{"compound": "bare alpha-Fe₂O₃(01-12)", "system": "reaction Fe* + HCOOH(g) → Fe(HCOO)* + H* (on O) at a top Fe atom (originally bonded to 5 O), 1.35 nm² supercell", "method": "HSE06-D3(BJ)//r2SCAN+rVV10", "remark": "not checked against measurements", "reaction energy of the ligand's uptake [eV]": -2.21}
{"compound": "Ru(0001) (clean)", "system": "band of the in-plane vibration of H bonded to three Ru (the lower in wavenumber of 2 such; one mode per cell) at the reacting site after the step NH3 → NH2* + H* (NH3 dissociates at a bond to H), 1.0 nm² surface cell", "method": "PBEsol", "remark": "not checked against measurements; the product may have lower forms", "infrared intensity (per cell, field normal to the surface) [km/mol]": 0.1}
{"compound": "amorphous ternary oxide containing indium and gallium in a mole ratio of 1 to 1", "system": "O atom (of a hydroxyl; neighbours In at 2.18 Å (which has 6 O), In at 2.22 Å (6 O), In at 2.38 Å (7 O); H at 0.980 Å; 0.98 Å from the defect) at interstitial H (charge +1; as a hydroxyl; nearest metals In at 2.6 Å, In at 2.7 Å, In at 2.7 Å, In at 3.0 Å and Ga at 3.0 Å), 1 eV smearing, energy calibration from the experimental ZnO peak position", "method": "r2SCAN with a full core hole", "remark": "such values missed their lab check; a learned potential made the glass; includes a lasting rearrangement of the glass", "onset of the O K-edge absorption (where the cross-section reaches 0.25 Mb) [eV]": 533.56, "centroid of the O K-edge absorption (over 528 to 548 eV) [eV]": 539.03, "peak energy of the O K-edge absorption (1st of 3 peaks) [eV]": 536.1, "peak energy of the O K-edge absorption (2nd of 3 peaks) [eV]": 539.3, "peak energy of the O K-edge absorption (3rd of 3 peaks) [eV]": 545.6}
{"compound": "one F atom replacing one O atom in amorphous In-Ga-Zn oxide (In:Ga:Zn atomic ratio 3:1:1)", "system": "defect charge +1, fluoride anion with In–F bonds of 2.12 Å, 2.18 Å and 2.24 Å", "method": "r2SCAN", "remark": "a learned potential made the glass", "highest harmonic wavenumber of the defect's atoms, with the host held [cm-1]": 442, "Bader charge of that F [e]": -0.80}
{"compound": "amorphous multicomponent oxide with In, Ga and Zn cations in a mole ratio of 5:1:6", "system": "metal with a share of the trapped electrons at interstitial H (charge -1; with two electrons trapped on metals)", "method": "r2SCAN", "remark": "such values missed their lab check, which had only other elements; a learned potential made the glass; most sites may ionize in a larger cell; some sites aren't minima in HSE06; most sites include a lasting rearrangement of the glass; most sites are probably less stable than at charge +1", "size of the quadrupole coupling C_Q of ¹¹⁵In (mean over 17 sites where that is In) [MHz]": 305, "size of the quadrupole coupling C_Q of ¹¹⁵In (lowest of 17 sites where that is In) [MHz]": 165, "size of the quadrupole coupling C_Q of ¹¹⁵In (highest of 17 sites where that is In) [MHz]": 400, "scatter (1σ) of the size of the quadrupole coupling C_Q of ¹¹⁵In (over 17 sites where that is In) [MHz]": 59, "size of the quadrupole coupling C_Q of ¹¹⁵In (mean over the 9 sites where it's bonded to 3 O) [MHz]": 322, "size of the quadrupole coupling C_Q of ¹¹⁵In (mean over the 8 sites where it's bonded to 4 O) [MHz]": 286}
{"compound": "α-cristobalite SiO₂(101) with 4.9 Q³ silanols/nm²", "system": "Ge atom (bonded to 2 Cl, and to O of the surface) of intact adsorbed GeCl2, θ = 0.61 nm⁻²", "method": "r2SCAN+rVV10", "shortest bond length Ge-Cl [Å]": 2.25, "longest bond length Ge-Cl [Å]": 2.26, "bond length Ge-O (to the surface) [Å]": 2.15, "height above the adsorbate-free surface's top heavy atom [Å]": 2.0}
{"compound": "free-standing TiO₂(101) thin film (rutile, P42/mnm, 6 cation layers)", "system": "2 by 1 cell, top and bottom faces each with 2 × (peroxidic O added) per 50 Å² cell", "method": "r2SCAN+rVV10", "remark": "not checked against measurements", "mean bond length in cation layer 1 (counted from the surface, mean of both faces) [Å]": 1.954, "mean bond length in cation layer 2 (counted from the surface, mean of both faces) [Å]": 1.942, "mean bond length in cation layer 3 (counted from the surface, mean of both faces) [Å]": 1.952}
{"compound": "TaNBr₃_ad → TaBr₃_ad + N_ad on TaN(10-11) (ε phase, N termination)", "method": "RPBE//rev-vdW-DF2", "remark": "the saddle has no imaginary mode on a rigid slab; the barrier may be too low, as DFT didn't follow the whole path", "activation barrier from the adsorbed reactant [eV]": 1.75}
{"compound": "IGZO", "space_group": "P2/m, #10", "system": "chromium incorporated on the gallium sublattice (Cr_Ga), Ga and Zn ordered in rows, charge +2, spin 1/2, about Cs symmetry, nucleus: Ga with 5 O at 1.86 to 2.10 Å, 3.33 Å from the atom with the most spin, mean of 2 alike", "method": "r2SCAN on HSE06 geometries", "remark": "the isotropic part lacks core polarization; in a test radical the isotropic part was over 25% off the all-electron value", "isotropic ⁶⁹Ga hyperfine coupling a [MHz]": 7.18, "axial ⁶⁹Ga hyperfine coupling b (A∥ = a + 2b) [MHz]": 0.39}
{"compound": "a-HfO₂ (6.7 OH/nm²)", "system": "reaction O-[C8H11O2Si]* + Hf(NMe2)4 → O-Hf(NMe2)3* + [C8H11O2Si]NMe2* (Hf(NMe2)4 = tetrakis(dimethylamido)hafnium) at a full inhibitor layer of trimethoxy(phenyl)silane (bound by SiPh(OMe)3 + H* → SiC8H11O2* + CH4O; 2.5 per nm²), surface cell area 1.19 nm²", "method": "HSE06-D3(BJ)//r2SCAN+rVV10", "remark": "not checked against measurements; from a constrained structure, not a true saddle; one patch of a glass that a learned potential made", "transition-state energy (relative to the separated reactants) [eV]": 3.73, "activation barrier (from the adsorbed state) [eV]": 4.61}
{"compound": "clean Si(001)-2×1", "system": "reaction SiH4(g) → SiH3* + H* (dissociative adsorption) at the two atoms of one dimer (bare Ge and bare Ge), 2.36 nm² cell", "method": "transition-state theory on rev-vdW-DF2//r2SCAN+rVV10", "remark": "r2SCAN+rVV10 missed its lab check on barriers", "log10 of the rate constant of crossing the barrier in s⁻¹ (from the adsorbed state, 800 °C)": 9.4}
{"compound": "[Zn(C₂H₇O₇P₂)(H₂O)₄]⁺ cation in water", "system": "octahedral, singlet, ligand bound by 2 phosphoryl O, protonated at alcohol O and phosphoryl O ×3; ligand, in any protonation state: 1-hydroxyethane-1,1-diphosphonate", "method": "ωB97M-V/SMD//B3LYP-D4 with no outer waters", "HOMO energy [eV]": -10.231, "LUMO energy (may be a diffuse state) [eV]": 0.350, "continuum solvation energy [kJ/mol]": -371.8, "dipole moment (about the center of mass) [D]": 15.19}
{"compound": "gas-phase dissociative ionization e⁻ + Ru(C6H6)(C4H6) → Ru(C6H6) + 1,3-C4H6⁺ + 2 e⁻", "system": "ligand: butadiene", "method": "B2GP-PLYP-D3(BJ)//ωB97X-D3(BJ)", "remark": "not checked against measurements", "thermochemical threshold energy at 0 K [eV]": 12.71}
{"compound": "CoAl thermal ALD (Co(Me-amd)2/purge/Al(CH₃)₃/purge/H₂/purge) on CoAl(110) with mixed Al/Co termination", "system": "doses: 10 Pa for 2 s then 100 Pa for 10 s then 100 Pa for 10 s, with 5 s purges, Me-amd: N,N'-dimethylacetamidinate", "method": "a mean-field microkinetic model on r2SCAN+rVV10//rev-vdW-DF2 (worse than guessing on published processes)", "remark": "this model missed its lab check; the model has no sink for the precursor's carbon, so any that stays limits growth; the precursor may be bound too weakly, as this method favours another spin; the slab's lower magnetic state isn't used; no growth of CoAl; that may be false, as this functional puts deposition too far uphill; not yet steady; a gap in growth may be false, as a full layer can jam in the model", "net Al growth per cycle (200 °C) [atoms/nm²]": 0.10, "net Co growth per cycle (200 °C) [atoms/nm²]": 0.022}
{"compound": "beta-Si3N4", "space_group": "P63/m", "system": "B on Si's site next to C on Si's site, in its lowest form at each charge", "method": "HSE06", "remark": "not checked against measurements", "relaxation volume (charge 0) [Å³]": -11.6}
{"compound": "gaseous GaFCl", "system": "name: chlorofluorogallium", "method": "PBE0-D3(BJ)//ωB97X-D3(BJ)", "remark": "not checked against measurements", "vertical ionization energy [eV]": 9.85, "adiabatic ionization energy [eV]": 8.68, "vertical electron affinity [eV]": 2.34, "adiabatic electron affinity [eV]": 2.90, "anion vertical detachment energy [eV]": 3.42}
{"compound": "the 180° domain wall on (100) in polar orthorhombic (Pca21) Hf0.5Zr0.5O2", "system": "with the tetragonal pattern kept and the polar layers in register, cations ordered in planes that alternate along b", "method": "PBEsol", "remark": "not checked against measurements", "wall energy [mJ/m²]": 214.9, "barrier for the whole wall to move one step (with oxygen staying in its cation tetrahedron) [mJ/m²]": 100.4, "change in polarization across the wall (with oxygen staying in its cation tetrahedron) [μC/cm²]": 109.1}
{"compound": "Mo(110) (clean surface)", "system": "Cl atom (bonded to Ta, and to 2 Mo of the surface; one of 2 alike) of intact adsorbed TaCl5, θ = 0.89 nm⁻²", "method": "PBEsol ΔSCF on r2SCAN+rVV10 geometries", "remark": "its lab check passed, but had no case like this; at best metastable, as a reacted form is lower", "core-level Cl 2p3/2 binding energy (from the Fermi level, calibrated to one measured line) [eV]": 199.23}
{"compound": "threefold-coordinated C atom with one dangling bond and three Si neighbours, near the interface between SiO₂ and the polar (0001) and (000-1) faces of 4H-SiC (model no. 4)", "system": "1.0 Å deep in 4H-SiC, interface 2, C-face (000-1) 4H-SiC/SiO₂", "method": "TASK", "remark": "one site in one model; the same calculation in HSE06 failed its lab check", "effective correlation energy U (charge 0) [eV]": 1.67}
{"compound": "CoH(PF₃)₃(a) → Co(PF₃)₃(a) + H(a) on the Si-terminated (111) face of CoSi₂", "method": "r2SCAN+rVV10//rev-vdW-DF2", "remark": "the same calculation in rev-vdW-DF2 missed its lab check", "activation barrier from the adsorbed reactant [eV]": 0.28}
{"compound": "bare W(110) following chlorine adsorption, 1.2 × 10¹⁴ cm⁻² Cl added", "system": "removal of one surface atom as W(g), 0.85 nm² supercell", "method": "RPBE//r2SCAN+rVV10", "remark": "not checked against measurements; an upper bound", "removal energy (at the easiest site found, with any ligands taken from the surface) [eV]": 9.03}
{"compound": "In in place of Li at the 180° domain wall on (11-20) in R3c LiNbO3", "system": "the Y wall, charge +2, defect at (0.25, 0.25, 0.25) of the non-polar parent's rhombohedral cell, one defect per 82 Å² of wall", "method": "LDA on r2SCAN+rVV10 geometries", "remark": "not checked against measurements; uncorrected for its images' field, which can attract the wall", "barrier for the wall to step through the defect (easier direction) [eV]": 0.338, "barrier for the wall to step through the defect (harder direction) [eV]": 0.347, "highest overall climb for the wall to pass the defect (easier direction) [eV]": 0.445, "highest overall climb for the wall to pass the defect (harder direction) [eV]": 0.456}
{"compound": "Si_Al in RuAl(100) (Al termination, depth 2.8 Å)", "method": "rev-vdW-DF2", "height of Si above the clean surface's top atoms [Å]": -2.83, "displacement of Si from the lattice site [Å]": 0.02, "distance from Si to the nearest Ru [Å]": 2.53, "distance from Si to the nearest Al [Å]": 2.85, "Bader charge of Si [e]": 0.56, "largest displacement of a host atom [Å]": 0.06}
{"compound": "D024 TiPt3", "space_group": "P63/mmc", "system": "r2SCAN structure", "method": "PBEsol", "product ρλ of resistivity and mean free path (constant mean free path, along a) [×10⁻¹⁶ Ω m²]": 78.2, "product ρλ of resistivity and mean free path (constant mean free path, along c) [×10⁻¹⁶ Ω m²]": 50.6, "product ρλ of resistivity and mean free path (constant mean free path, from the conductivity's mean over directions) [×10⁻¹⁶ Ω m²]": 66.2}